Simulation summary

LiNbO<sub>3</sub>(11−20)/Au(111) interface by r²SCAN+rVV10 with HSE06 band edges => n-type Schottky barrier 1.40 eV
CrSi<sub>2</sub> (I4/mmm) by r²SCAN => total magnetic moment per atom 0.00 μ_B/atom
Lu(0001) deposited on Ge(111) by r²SCAN+rVV10 with HSE06 band edges (remark: this method failed a lab check: a barrier's change between two metals on one substrate) => n-type Schottky barrier 0.510 eV, p-type Schottky barrier 0.161 eV
Pt(100) on top of WO<sub>3</sub>(001) by r²SCAN+rVV10 => minimum interfacial distance 2.01 Å, interface dipole potential step ΔV -0.824 eV
P4/mmm FePt(001) on I-42d CuInTe2(001) by r²SCAN+rVV10 (remark: this method failed a lab check: work of separation) => interface separation energy 2.42 J m-2
Pnma CaSc2O4(100) on R3m MoS2(0001) by r²SCAN+rVV10 with HSE06 band edges => valence band offset E<sub>v</sub>(CaSc<sub>2</sub>O<sub>4</sub>) − E<sub>v</sub>(MoS<sub>2</sub>) -0.177 eV, conduction band offset E<sub>c</sub>(CaSc<sub>2</sub>O<sub>4</sub>) − E<sub>c</sub>(MoS<sub>2</sub>) 3.61 eV
Pbcn V2C(110) on Fd-3m Ge(110) by r²SCAN+rVV10 (remark: this method failed a lab check: work of separation) => interface separation energy 4.48 J m-2
FePt(001) deposited on SiGe(110) by r²SCAN+rVV10 with HSE06 band edges (remark: this method failed a lab check: a barrier's change between two metals on one substrate) => n-type Schottky barrier 0.773 eV, p-type Schottky barrier 0.235 eV
Sn(110) on top of ScSb(100), coincidence cell 2 by r²SCAN+rVV10 => interface separation energy 1.03 J m-2, minimum interfacial distance 2.96 Å, contact potential 0.182 eV
P(010) covered by Y<sub>2</sub>GeO<sub>5</sub>(10-1), coincidence cell 2 by r²SCAN+rVV10 with HSE06 band edges => valence band offset E<sub>v</sub>(Y<sub>2</sub>GeO<sub>5</sub>) − E<sub>v</sub>(P) -2.56 eV, conduction band offset E<sub>c</sub>(Y<sub>2</sub>GeO<sub>5</sub>) − E<sub>c</sub>(P) 2.91 eV
monolayer WS<sub>2</sub> stacked on monolayer GaTe by r²SCAN+rVV10 with HSE06 band edges => conduction band offset E<sub>c</sub>(WS<sub>2</sub>) − E<sub>c</sub>(GaTe) -0.270 eV
Lu(0001) on top of NdPt<sub>2</sub>(111), coincidence cell 3 by r²SCAN+rVV10 => interface separation energy 3.11 J m-2, minimum interfacial distance 2.57 Å, contact potential -0.700 eV
Pr(0001) on top of SrWO<sub>4</sub>(101) by r²SCAN+rVV10 (remark: this method failed a lab check: work of separation) => interface separation energy 0.851 J m-2
P4/nmm BiOBr(001) on Pm-3m PbTiO3(100) by r²SCAN+rVV10 => interface separation energy 0.455 J m-2, minimum interfacial distance 2.94 Å, interface dipole potential step ΔV -0.680 eV
MgGeAs<sub>2</sub>(110) on top of LaOF(100) by r²SCAN+rVV10 => interface separation energy 1.33 J m-2, minimum interfacial distance 1.85 Å, interface dipole potential step ΔV 2.51 eV
Al0.75Ga0.25As/Al0.0625Ga0.9375As0.875Sb0.125 on GaAs(001) by HSE06 + SOC => conduction band offset E<sub>c</sub>(Al<sub>0.0625</sub>Ga<sub>0.9375</sub>As<sub>0.875</sub>Sb<sub>0.125</sub>) − E<sub>c</sub>(Al<sub>0.75</sub>Ga<sub>0.25</sub>As) -0.189 eV, valence band offset E<sub>v</sub>(Al<sub>0.75</sub>Ga<sub>0.25</sub>As) − E<sub>v</sub>(Al<sub>0.0625</sub>Ga<sub>0.9375</sub>As<sub>0.875</sub>Sb<sub>0.125</sub>) -0.622 eV, calculated bandgap of Al<sub>0.75</sub>Ga<sub>0.25</sub>As 1.96 eV, calculated bandgap of Al<sub>0.0625</sub>Ga<sub>0.9375</sub>As<sub>0.875</sub>Sb<sub>0.125</sub> 1.15 eV